r2SCAN+U predicts that Mg5Zn2NiO8 in P4/mmm has a formation energy of -2.47 eV per atom.
r2SCAN predicts that Hf6NiTe8(2-1-13) surface in R-3, no. 148 (non-spin-polarized) has a surface energy of 0.34 J/m².
r2SCAN predicts that Nb10TiCrTe16 in Pm, no. 6 (remark: the magnetic order is undecided) has a largest atomic moment of 3.12 μB, a magnetisation of 0.04 T, a size of the spin polarisation at Fermi level of 18 % and a lead of parallel spins over the best other order of 0.0 meV per magnetic atom.
r2SCAN+rVV10 predicts that BeCd8Te9 in C222, no. 21 has a density of 6.40 g/cm³, an energy above competing phases of 107 meV/atom and a cohesive energy of 2.45 eV/atom.
r2SCAN gives a dilute Cu impurity in Ti5N4 in P-1, no. 2 a heat of solution of Cu of 2.82 eV, a heat of solution of Cu at saturation of 2.85 eV, a change of volume by one atom of Cu of -0.6 Å³ and an excess of the heat at saturation over that from the element of 0.02 eV.
r2SCAN gives Hf3N2 in Immm a volume of 13.9 Å³ per atom.
r2SCAN predicts that MgSc6HfAs8O32 in I-42m, no. 121 has a density of 4.76 g/cm³, an energy above competing phases of 5 meV/atom and a cohesive energy of 5.46 eV/atom.
HSE06 predicts that AlIn15Y16O48 in P-1, no. 2 has a density of 6.44 g/cm³ and an energy above competing phases of 63 meV/atom.
r2SCAN+rVV10 gives Ni3Th in Immm, no. 71 a density of 11.13 g/cm³, an energy above competing phases of 47 meV/atom, a cohesive energy of 5.60 eV/atom and a states at Fermi level of 0.88 per eV per atom.
r2SCAN gives MgB in P63/mmc, no. 194 a computed band gap of 0.00 eV.
r2SCAN predicts that CoFe2 in P-3m1, no. 164 has a shear modulus of 114 GPa and a Young's modulus of 286 GPa.
r2SCAN gives InScSe2 in P63/mmc, no. 194 a magnetic moment of 0.00 μB per atom.
r2SCAN+rVV10 gives Rb8HBr4F3 in R-3m, no. 166 a formation energy of -2.07 eV per atom.
r2SCAN+rVV10 gives Sr2CN2F2 in P63/mmc, no. 194 a magnetic moment of 0.00 μB per atom.
r2SCAN predicts that K2Mo3Se4 in Pm-3m has a magnetic moment of 0.00 μB per atom.
r2SCAN gives a H_i center in cubic Mg2Ge (remark: may include the filling of a band) a binding energy of one added H atom of -1.38 eV.